Computed values

the study of doping limits (r2SCAN+rVV10, against HSE06's band edges) predicts that LiAlTe2 (lithium aluminum telluride) in I-42d, tetragonal has a lowest Fermi level attainable by p-type doping, referenced to the VBM of 0.29 eV and an n-type pinning energy below the CBM of 0.87 eV.
HSE06 predicts that Na2Ge(OH)6 (sodium hexahydroxogermanate) in R-3, rhombohedral has a calculated VBM–CBM gap of 6.27 eV.